DFT results

At the r2SCAN meta-GGA level, the (201) surface of Mg3N7Zr4 in C2/m, no. 12 shows a surface formation energy of 1.62 J/m². According to r2SCAN+rVV10, BiF2InO2 in Pbcm, no. 57 has a mean atomic volume of 13.5 Å^3/atom.